Computed values

PBE0-D3(BJ) predicts that gaseous TiCp2Me2 has a dipole moment of 1.71 D, a HOMO energy of -6.64 eV, a calculated HOMO-LUMO gap of 5.25 eV, a zero-point energy of 635.1 kJ/mol, a standard entropy at 298 K of 463 J/(mol K) and a harmonic wavenumber of the strongest infrared band of 836 cm-1.
ωB97M-V without VV10//ωB97X-D3(BJ) gives gaseous GeH(OMe)2 (name: hydridodimethoxogermanium) a dipole moment of 1.43 D.
rev-vdW-DF2 gives gaseous Co(C15H21Si) (C15H21Si has SMILES CC1=C(C)C(C[Si](C)(C)c2ccc[cH-]2)=C1C) (from the crystal with space group P-1, 4 formula units per primitive cell) a dipole moment of 1.33 D and a mean Co-C bond length of 2.011 Å.
PBE0-D3(BJ) gives gaseous Fe(dmbd)(CO)3 (dmbd: 2,3-dimethylbutadiene) a dipole moment of 2.97 D, a HOMO energy of -6.68 eV, a calculated HOMO-LUMO gap of 6.20 eV, a zero-point energy of 450.3 kJ/mol, a standard entropy at 298 K of 480 J/(mol K) and a harmonic wavenumber of the strongest infrared band of 2094 cm-1.
PBE0-D3(BJ) gives gaseous Mo(NH2)6 a dipole moment of 0.00 D, a HOMO energy of -6.31 eV, a calculated HOMO-LUMO gap of 4.41 eV, a zero-point energy of 414.4 kJ/mol, a standard entropy at 298 K of 406 J/(mol K) and a harmonic wavenumber of the strongest infrared band of 498 cm-1.
scalar-relativistic r²SCAN gives a free pair of neutral krypton and antimony atoms (lowest-energy state found, μ > 0 for Sb(δ+) polarity) a dipole moment (1.3 Å apart) of -4.65 D, a dipole moment (1.4 Å apart) of -4.75 D, a dipole moment (1.5 Å apart) of -4.76 D, a dipole moment (1.6 Å apart) of -4.70 D, a dipole moment (1.8 Å apart) of -4.43 D and a dipole moment (2 Å apart) of -4.02 D.
ωB97M-V without VV10//ωB97X-D3(BJ) predicts that gaseous CuHF (name: fluorohydridocopper) has a dipole moment of 2.29 D.
PBE0-D3(BJ) gives gaseous AlMe2(dmae) (dmae: 2-dimethylaminoethoxo) a dipole moment of 4.98 D, a HOMO energy of -6.56 eV, a calculated HOMO-LUMO gap of 6.13 eV, a zero-point energy of 570.8 kJ/mol, a standard entropy at 298 K of 453 J/(mol K) and a harmonic wavenumber of the strongest infrared band of 690 cm-1.
scalar-relativistic r²SCAN gives a free pair of neutral indium and mercury atoms (lowest-energy state found, μ > 0 for Hg(δ+) polarity) a dipole moment (1.5 Å apart) of 0.04 D, a dipole moment (1.6 Å apart) of 0.17 D, a dipole moment (1.8 Å apart) of 0.29 D, a dipole moment (2 Å apart) of 0.31 D, a dipole moment (2.2 Å apart) of 0.29 D and a dipole moment (2.4 Å apart) of 0.25 D.
scalar-relativistic r²SCAN predicts that a free pair of neutral carbon and gold atoms (lowest-energy state found, μ > 0 for Au(δ+) polarity) has a dipole moment (0.5 Å apart) of -2.00 D, a dipole moment (0.6 Å apart) of -1.48 D, a dipole moment (0.7 Å apart) of -3.31 D, a dipole moment (0.8 Å apart) of -2.48 D, a dipole moment (0.9 Å apart) of -1.82 D and a dipole moment (1 Å apart) of -1.16 D.
scalar-relativistic r²SCAN gives a free pair of neutral iron and technetium atoms (lowest-energy state found, μ > 0 for Tc(δ+) polarity) a dipole moment (0.25 Å apart) of -0.87 D, a dipole moment (0.3 Å apart) of 1.07 D, a dipole moment (0.35 Å apart) of 0.40 D, a dipole moment (0.4 Å apart) of -0.14 D, a dipole moment (0.45 Å apart) of -0.26 D and a dipole moment (0.5 Å apart) of -0.10 D.
scalar-relativistic r²SCAN gives a free pair of neutral ruthenium and lead atoms (lowest-energy state found, μ > 0 for Pb(δ+) polarity) a dipole moment (0.4 Å apart) of -3.14 D, a dipole moment (0.45 Å apart) of -2.70 D, a dipole moment (0.5 Å apart) of -6.18 D, a dipole moment (0.6 Å apart) of 2.96 D, a dipole moment (0.7 Å apart) of 2.40 D and a dipole moment (0.8 Å apart) of 2.27 D.
PBE0-D3(BJ) predicts that gaseous Zr(NMe2)3(OCH2CF3) has a dipole moment of 1.94 D, a HOMO energy of -6.11 eV, a calculated HOMO-LUMO gap of 5.77 eV, a zero-point energy of 763.4 kJ/mol, a standard entropy at 298 K of 666 J/(mol K) and a harmonic wavenumber of the strongest infrared band of 2969 cm-1.
PBE0-D3(BJ) predicts that gaseous Y(vinyl)Cl2 has a dipole moment of 3.33 D, a HOMO energy of -7.84 eV, a calculated HOMO-LUMO gap of 5.62 eV, a zero-point energy of 110.1 kJ/mol, a standard entropy at 298 K of 383 J/(mol K) and a harmonic wavenumber of the strongest infrared band of 380 cm-1.
PBE0-D3(BJ) predicts that gaseous HfCl3(O2CH) has a dipole moment of 3.10 D, a HOMO energy of -9.24 eV, a calculated HOMO-LUMO gap of 6.98 eV, a zero-point energy of 72.0 kJ/mol, a standard entropy at 298 K of 421 J/(mol K) and a harmonic wavenumber of the strongest infrared band of 1605 cm-1.
PBE0-D3(BJ) gives gaseous InH2(OiPr) a dipole moment of 1.56 D, a HOMO energy of -7.33 eV, a calculated HOMO-LUMO gap of 5.79 eV, a zero-point energy of 286.9 kJ/mol, a standard entropy at 298 K of 374 J/(mol K) and a harmonic wavenumber of the strongest infrared band of 545 cm-1.
ωB97M-V without VV10//ωB97X-D3(BJ) gives gaseous SiH4 (name: silane) a dipole moment of 0.00 D and a mean static electronic polarizability of 4.61 Å³.
scalar-relativistic r²SCAN gives a free pair of neutral aluminum and vanadium atoms (lowest-energy state found, μ > 0 for V(δ+) polarity) a dipole moment (1.6 Å apart) of 3.56 D, a dipole moment (1.8 Å apart) of 1.15 D, a dipole moment (2 Å apart) of 1.58 D and a dipole moment (2.2 Å apart) of 1.86 D.
scalar-relativistic r²SCAN predicts that a free pair of neutral phosphorus and chlorine atoms (lowest-energy state found, μ > 0 for Cl(δ+) polarity) has a dipole moment (0.45 Å apart) of 0.49 D, a dipole moment (0.5 Å apart) of 0.50 D, a dipole moment (0.6 Å apart) of 0.66 D, a dipole moment (0.7 Å apart) of 0.91 D, a dipole moment (0.8 Å apart) of 2.36 D and a dipole moment (0.9 Å apart) of 2.50 D.
ωB97M-V without VV10//ωB97X-D3(BJ) gives gaseous TaMeCl4 (name: tetrachloro(methyl)tantalum) a dipole moment of 1.19 D.
ωB97M-V without VV10//ωB97X-D3(BJ) gives gaseous SnMe2Et (name: ethyldimethyltin) a dipole moment of 0.33 D.
ωB97X-D3(BJ) predicts that gaseous MoO2(NH2NH)Cl has a dipole moment of 6.10 D.
scalar-relativistic r²SCAN gives an isolated pair of neutral Zn and Tc atoms (lowest electronic state found, positive if the Tc end is positive) a dipole moment (0.7 Å apart) of 4.37 D, a dipole moment (0.8 Å apart) of 4.75 D, a dipole moment (0.9 Å apart) of 4.82 D, a dipole moment (1 Å apart) of 4.57 D, a dipole moment (1.1 Å apart) of 4.13 D and a dipole moment (1.2 Å apart) of 4.00 D.
PBE0-D3(BJ) predicts that gaseous AlH3(py) (py: pyridine) has a dipole moment of 7.24 D, a HOMO energy of -7.08 eV, a calculated HOMO-LUMO gap of 4.93 eV, a zero-point energy of 292.8 kJ/mol, a standard entropy at 298 K of 364 J/(mol K) and a harmonic wavenumber of the strongest infrared band of 760 cm-1.